Computed values

Q: What does scalar-relativistic MP2 give for an isolated pair of neutral N and Hf atoms (lowest electronic state found, relative to the separate atoms) (remark: not checked against measurements)?
A: The interaction potential at an internuclear distance of 0.2 Å is 8004.4 eV, the interaction potential at an internuclear distance of 0.25 Å is 4869.5 eV, the interaction potential at an internuclear distance of 0.3 Å is 3166.6 eV, the interaction potential at an internuclear distance of 0.35 Å is 2125.9 eV, the interaction potential at an internuclear distance of 0.4 Å is 1462.0 eV and the interaction potential at an internuclear distance of 0.45 Å is 1033.0 eV.

Task: estimate the scalar-relativistic PBE0 result for an isolated neutral Be–Ru atom pair (most stable electronic state found, E = 0 for the dissociated atoms) (remark: not checked against measurements).
Answer: interaction potential at an internuclear distance of 0.9 Å 46.29 eV, interaction potential at an internuclear distance of 1 Å 27.87 eV, interaction potential at an internuclear distance of 1.1 Å 16.91 eV, interaction potential at an internuclear distance of 1.2 Å 10.03 eV, interaction potential at an internuclear distance of 1.3 Å 5.592 eV and interaction potential at an internuclear distance of 1.4 Å 2.478 eV

Task: estimate the scalar-relativistic PBE0 result for an isolated neutral Cl–Co atom pair (most stable electronic state found, E = 0 for the dissociated atoms) (remark: not checked against measurements).
Answer: interaction potential at an internuclear distance of 1.1 Å 36.07 eV, interaction potential at an internuclear distance of 1.2 Å 22.10 eV, interaction potential at an internuclear distance of 1.3 Å 12.91 eV, interaction potential at an internuclear distance of 1.4 Å 6.791 eV, interaction potential at an internuclear distance of 1.5 Å 2.732 eV and interaction potential at an internuclear distance of 1.6 Å -0.001 eV

Task: estimate the scalar-relativistic ωB97M-V result for an isolated neutral Sr–Cs atom pair (most stable electronic state found, E = 0 for the dissociated atoms) (remark: not checked against measurements).
Answer: interaction potential at an internuclear distance of 0.8 Å 628.1 eV, interaction potential at an internuclear distance of 0.9 Å 407.1 eV, interaction potential at an internuclear distance of 1 Å 277.0 eV, interaction potential at an internuclear distance of 1.1 Å 194.1 eV, interaction potential at an internuclear distance of 1.2 Å 138.4 eV and interaction potential at an internuclear distance of 1.3 Å 99.67 eV

Q: What does scalar-relativistic PBE0 give for an isolated neutral Rh–Hf atom pair (most stable electronic state found, E = 0 for the dissociated atoms) (remark: not checked against measurements; lacks spin-orbit coupling, which matters here)?
A: The interaction potential at an internuclear distance of 1.1 Å is 127.5 eV, the interaction potential at an internuclear distance of 1.2 Å is 75.64 eV, the interaction potential at an internuclear distance of 1.3 Å is 43.74 eV, the interaction potential at an internuclear distance of 1.4 Å is 23.95 eV, the interaction potential at an internuclear distance of 1.5 Å is 11.74 eV and the interaction potential at an internuclear distance of 1.6 Å is 4.319 eV.

Task: estimate the scalar-relativistic CCSD(T) result for an isolated neutral Ru–Bi atom pair (most stable electronic state found, E = 0 for the dissociated atoms) (remark: not checked against measurements; lacks spin-orbit coupling, which matters here; less sure, as one determinant describes the pair poorly).
Answer: interaction potential at an internuclear distance of 1.3 Å 88.73 eV

Q: What does scalar-relativistic r2SCAN give for an isolated neutral Zr–Lu atom pair (most stable electronic state found, E = 0 for the dissociated atoms) (remark: not checked against measurements; r2SCAN's free Zr atom has a configuration that isn't the lowest in CCSD(T))?
A: The interaction potential at an internuclear distance of 1.1 Å is 133.3 eV, the interaction potential at an internuclear distance of 1.2 Å is 84.27 eV, the interaction potential at an internuclear distance of 1.3 Å is 53.66 eV, the interaction potential at an internuclear distance of 1.4 Å is 34.27 eV, the interaction potential at an internuclear distance of 1.5 Å is 21.56 eV and the interaction potential at an internuclear distance of 1.6 Å is 13.30 eV.

Q: What does scalar-relativistic ωB97M-V give for an isolated neutral Sb–I atom pair (most stable electronic state found, E = 0 for the dissociated atoms) (remark: not checked against measurements)?
A: The interaction potential at an internuclear distance of 1.4 Å is 64.09 eV, the interaction potential at an internuclear distance of 1.5 Å is 43.92 eV, the interaction potential at an internuclear distance of 1.6 Å is 29.77 eV, the interaction potential at an internuclear distance of 1.8 Å is 12.62 eV, the interaction potential at an internuclear distance of 2 Å is 4.082 eV and the interaction potential at an internuclear distance of 2.2 Å is 0.034 eV.

Task: estimate the scalar-relativistic Hartree-Fock result for an isolated neutral Xe–Tl atom pair (most stable electronic state found, E = 0 for the dissociated atoms) (remark: not checked against measurements; lacks spin-orbit coupling, which matters here).
Answer: interaction potential at an internuclear distance of 1.2 Å 167.5 eV, interaction potential at an internuclear distance of 1.3 Å 113.1 eV, interaction potential at an internuclear distance of 1.4 Å 77.99 eV, interaction potential at an internuclear distance of 1.5 Å 54.69 eV, interaction potential at an internuclear distance of 1.6 Å 38.91 eV and interaction potential at an internuclear distance of 1.8 Å 20.35 eV

Task: estimate the scalar-relativistic PBE0 result for an isolated neutral Te–Tl atom pair (most stable electronic state found, E = 0 for the dissociated atoms) (remark: not checked against measurements).
Answer: interaction potential at an internuclear distance of 0.9 Å 573.8 eV, interaction potential at an internuclear distance of 1 Å 363.9 eV and interaction potential at an internuclear distance of 1.1 Å 232.0 eV

Task: estimate the scalar-relativistic Hartree-Fock result for an isolated neutral Sr–Ag atom pair (most stable electronic state found, E = 0 for the dissociated atoms) (remark: not checked against measurements).
Answer: interaction potential at an internuclear distance of 1.3 Å 57.19 eV, interaction potential at an internuclear distance of 1.4 Å 38.80 eV, interaction potential at an internuclear distance of 1.5 Å 26.61 eV, interaction potential at an internuclear distance of 1.6 Å 18.46 eV, interaction potential at an internuclear distance of 1.8 Å 9.215 eV and interaction potential at an internuclear distance of 2 Å 4.751 eV

Task: estimate the scalar-relativistic MP2 result for an isolated pair of neutral Cl and K atoms (lowest electronic state found, relative to the separate atoms) (remark: not checked against measurements).
Answer: interaction potential at an internuclear distance of 0.45 Å 1019.0 eV, interaction potential at an internuclear distance of 0.5 Å 769.7 eV, interaction potential at an internuclear distance of 0.6 Å 472.9 eV, interaction potential at an internuclear distance of 0.7 Å 312.8 eV, interaction potential at an internuclear distance of 0.8 Å 207.3 eV and interaction potential at an internuclear distance of 0.9 Å 134.8 eV

Q: What does scalar-relativistic r2SCAN give for an isolated neutral F–Zr atom pair (most stable electronic state found, E = 0 for the dissociated atoms) (remark: not checked against measurements; r2SCAN's free Zr atom has a configuration that isn't the lowest in CCSD(T))?
A: The interaction potential at an internuclear distance of 0.8 Å is 135.7 eV, the interaction potential at an internuclear distance of 0.9 Å is 78.29 eV, the interaction potential at an internuclear distance of 1 Å is 45.61 eV, the interaction potential at an internuclear distance of 1.1 Å is 26.07 eV, the interaction potential at an internuclear distance of 1.2 Å is 13.72 eV and the interaction potential at an internuclear distance of 1.3 Å is 5.653 eV.

Task: estimate the scalar-relativistic Hartree-Fock result for an isolated pair of neutral C and Lu atoms (lowest electronic state found, relative to the separate atoms) (remark: not checked against measurements).
Answer: interaction potential at an internuclear distance of 0.5 Å 650.1 eV, interaction potential at an internuclear distance of 0.6 Å 363.1 eV, interaction potential at an internuclear distance of 0.7 Å 209.7 eV, interaction potential at an internuclear distance of 0.8 Å 121.6 eV, interaction potential at an internuclear distance of 0.9 Å 70.76 eV and interaction potential at an internuclear distance of 1 Å 41.64 eV

Q: What does scalar-relativistic LDA give for an isolated neutral B–Nb atom pair (most stable electronic state found, E = 0 for the dissociated atoms) (remark: not checked against measurements)?
A: The interaction potential at an internuclear distance of 1.5 Å is -2.195 eV and the interaction potential at an internuclear distance of 1.6 Å is -3.304 eV.

Task: estimate the scalar-relativistic r2SCAN result for an isolated neutral Be–Ti atom pair (most stable electronic state found, E = 0 for the dissociated atoms) (remark: not checked against measurements; r2SCAN's free Ti atom has a configuration that isn't the lowest in CCSD(T)).
Answer: interaction potential at an internuclear distance of 0.6 Å 146.2 eV, interaction potential at an internuclear distance of 0.7 Å 89.49 eV, interaction potential at an internuclear distance of 0.8 Å 53.88 eV, interaction potential at an internuclear distance of 0.9 Å 32.26 eV, interaction potential at an internuclear distance of 1 Å 19.60 eV and interaction potential at an internuclear distance of 1.1 Å 12.34 eV

Q: What does scalar-relativistic PBE0 give for an isolated neutral W–Pb atom pair (most stable electronic state found, E = 0 for the dissociated atoms) (remark: not checked against measurements)?
A: The interaction potential at an internuclear distance of 0.45 Å is 7967.0 eV, the interaction potential at an internuclear distance of 0.5 Å is 5536.7 eV, the interaction potential at an internuclear distance of 0.6 Å is 2855.5 eV, the interaction potential at an internuclear distance of 0.7 Å is 1590.0 eV, the interaction potential at an internuclear distance of 0.8 Å is 925.8 eV and the interaction potential at an internuclear distance of 0.9 Å is 559.0 eV.

Q: What does scalar-relativistic ωB97M-V give for an isolated neutral Cl–I atom pair (most stable electronic state found, E = 0 for the dissociated atoms) (remark: not checked against measurements)?
A: The interaction potential at an internuclear distance of 0.6 Å is 960.4 eV, the interaction potential at an internuclear distance of 0.7 Å is 577.0 eV, the interaction potential at an internuclear distance of 0.8 Å is 365.0 eV, the interaction potential at an internuclear distance of 0.9 Å is 242.9 eV, the interaction potential at an internuclear distance of 1 Å is 164.5 eV and the interaction potential at an internuclear distance of 1.1 Å is 112.2 eV.

Q: What does scalar-relativistic ωB97M-V give for an isolated neutral C–Sb atom pair (most stable electronic state found, E = 0 for the dissociated atoms) (remark: not checked against measurements)?
A: The interaction potential at an internuclear distance of 0.2 Å is 5875.8 eV, the interaction potential at an internuclear distance of 0.25 Å is 3663.4 eV, the interaction potential at an internuclear distance of 0.3 Å is 2405.5 eV, the interaction potential at an internuclear distance of 0.35 Å is 1662.5 eV, the interaction potential at an internuclear distance of 0.4 Å is 1199.8 eV and the interaction potential at an internuclear distance of 0.45 Å is 887.2 eV.

Q: What does scalar-relativistic r2SCAN give for an isolated neutral Zr–Tl atom pair (most stable electronic state found, E = 0 for the dissociated atoms) (remark: not checked against measurements; r2SCAN's free Zr atom has a configuration that isn't the lowest in CCSD(T); lacks spin-orbit coupling, which matters here)?
A: The interaction potential at an internuclear distance of 1.1 Å is 180.8 eV, the interaction potential at an internuclear distance of 1.2 Å is 119.7 eV, the interaction potential at an internuclear distance of 1.3 Å is 80.43 eV, the interaction potential at an internuclear distance of 1.4 Å is 54.57 eV, the interaction potential at an internuclear distance of 1.5 Å is 37.23 eV and the interaction potential at an internuclear distance of 1.6 Å is 25.41 eV.

Q: What does scalar-relativistic r2SCAN give for an isolated neutral B–Os atom pair (most stable electronic state found, E = 0 for the dissociated atoms) (remark: not checked against measurements)?
A: The interaction potential at an internuclear distance of 0.5 Å is 588.4 eV and the interaction potential at an internuclear distance of 0.6 Å is 328.0 eV.

Task: estimate the scalar-relativistic PBE0 result for an isolated pair of neutral Sn and Pb atoms (lowest electronic state found, relative to the separate atoms) (remark: not checked against measurements; lacks spin-orbit coupling, which matters here).
Answer: interaction potential at an internuclear distance of 2 Å 3.193 eV, interaction potential at an internuclear distance of 2.2 Å 0.020 eV and interaction potential at an internuclear distance of 2.4 Å -1.482 eV

Q: What does scalar-relativistic LDA give for an isolated neutral Li–Te atom pair (most stable electronic state found, E = 0 for the dissociated atoms) (remark: not checked against measurements)?
A: The interaction potential at an internuclear distance of 0.8 Å is 83.16 eV, the interaction potential at an internuclear distance of 0.9 Å is 52.73 eV, the interaction potential at an internuclear distance of 1 Å is 34.40 eV, the interaction potential at an internuclear distance of 1.1 Å is 22.98 eV, the interaction potential at an internuclear distance of 1.2 Å is 15.48 eV and the interaction potential at an internuclear distance of 1.3 Å is 10.27 eV.

Q: What does scalar-relativistic MP2 give for an isolated neutral Al–Cu atom pair (most stable electronic state found, E = 0 for the dissociated atoms) (remark: not checked against measurements)?
A: The interaction potential at an internuclear distance of 1.1 Å is 33.90 eV, the interaction potential at an internuclear distance of 1.2 Å is 21.47 eV, the interaction potential at an internuclear distance of 1.3 Å is 13.64 eV, the interaction potential at an internuclear distance of 1.4 Å is 8.274 eV, the interaction potential at an internuclear distance of 1.5 Å is 4.598 eV and the interaction potential at an internuclear distance of 1.6 Å is 2.070 eV.

Task: estimate the scalar-relativistic MP2 result for an isolated neutral Be–Y atom pair (most stable electronic state found, E = 0 for the dissociated atoms) (remark: not checked against measurements).
Answer: interaction potential at an internuclear distance of 0.8 Å 92.16 eV, interaction potential at an internuclear distance of 0.9 Å 60.11 eV, interaction potential at an internuclear distance of 1 Å 39.19 eV, interaction potential at an internuclear distance of 1.1 Å 25.75 eV, interaction potential at an internuclear distance of 1.2 Å 17.35 eV and interaction potential at an internuclear distance of 2 Å 1.395 eV

Q: What does scalar-relativistic r2SCAN give for an isolated neutral Ar–W atom pair (most stable electronic state found, E = 0 for the dissociated atoms) (remark: not checked against measurements)?
A: The interaction potential at an internuclear distance of 0.3 Å is 7718.1 eV, the interaction potential at an internuclear distance of 0.35 Å is 5158.0 eV, the interaction potential at an internuclear distance of 0.4 Å is 3560.8 eV, the interaction potential at an internuclear distance of 0.45 Å is 2502.0 eV, the interaction potential at an internuclear distance of 0.5 Å is 1794.2 eV and the interaction potential at an internuclear distance of 0.6 Å is 990.0 eV.

Task: estimate the scalar-relativistic LDA result for an isolated neutral Y–Sb atom pair (most stable electronic state found, E = 0 for the dissociated atoms) (remark: not checked against measurements).
Answer: interaction potential at an internuclear distance of 0.7 Å 987.3 eV, interaction potential at an internuclear distance of 0.8 Å 591.2 eV, interaction potential at an internuclear distance of 0.9 Å 367.6 eV, interaction potential at an internuclear distance of 1 Å 238.5 eV, interaction potential at an internuclear distance of 1.1 Å 159.4 eV and interaction potential at an internuclear distance of 1.2 Å 108.1 eV

Q: What does scalar-relativistic r2SCAN give for an isolated pair of neutral Cl and Ca atoms (lowest electronic state found, relative to the separate atoms) (remark: not checked against measurements)?
A: The interaction potential at an internuclear distance of 1.6 Å is 5.819 eV, the interaction potential at an internuclear distance of 1.8 Å is -0.264 eV and the interaction potential at an internuclear distance of 2 Å is -3.202 eV.

Q: What does scalar-relativistic Hartree-Fock give for an isolated neutral Ar–Fe atom pair (most stable electronic state found, E = 0 for the dissociated atoms) (remark: not checked against measurements)?
A: The interaction potential at an internuclear distance of 0.2 Å is 8930.6 eV, the interaction potential at an internuclear distance of 0.25 Å is 5589.4 eV, the interaction potential at an internuclear distance of 0.3 Å is 3655.0 eV, the interaction potential at an internuclear distance of 0.35 Å is 2460.6 eV, the interaction potential at an internuclear distance of 0.4 Å is 1708.0 eV and the interaction potential at an internuclear distance of 0.45 Å is 1228.7 eV.

Q: What does scalar-relativistic MP2 give for an isolated neutral O–Rh atom pair (most stable electronic state found, E = 0 for the dissociated atoms) (remark: not checked against measurements)?
A: The interaction potential at an internuclear distance of 0.7 Å is 210.2 eV, the interaction potential at an internuclear distance of 0.8 Å is 116.0 eV, the interaction potential at an internuclear distance of 0.9 Å is 65.10 eV, the interaction potential at an internuclear distance of 1 Å is 36.10 eV, the interaction potential at an internuclear distance of 1.1 Å is 18.80 eV and the interaction potential at an internuclear distance of 1.2 Å is 8.200 eV.

Task: estimate the scalar-relativistic PBE0 result for an isolated pair of neutral Y and Pd atoms (lowest electronic state found, relative to the separate atoms) (remark: not checked against measurements).
Answer: interaction potential at an internuclear distance of 0.3 Å 10656.7 eV, interaction potential at an internuclear distance of 0.35 Å 7263.6 eV, interaction potential at an internuclear distance of 0.4 Å 5131.8 eV, interaction potential at an internuclear distance of 0.45 Å 3604.8 eV, interaction potential at an internuclear distance of 0.5 Å 2606.6 eV and interaction potential at an internuclear distance of 0.6 Å 1476.4 eV

Task: estimate the scalar-relativistic CCSD(T) result for an isolated neutral Tl–Bi atom pair (most stable electronic state found, E = 0 for the dissociated atoms) (remark: not checked against measurements; lacks spin-orbit coupling, which matters here).
Answer: interaction potential at an internuclear distance of 1.2 Å 183.3 eV, interaction potential at an internuclear distance of 1.3 Å 118.6 eV, interaction potential at an internuclear distance of 1.4 Å 77.08 eV, interaction potential at an internuclear distance of 1.5 Å 50.24 eV, interaction potential at an internuclear distance of 1.6 Å 32.72 eV and interaction potential at an internuclear distance of 1.8 Å 13.60 eV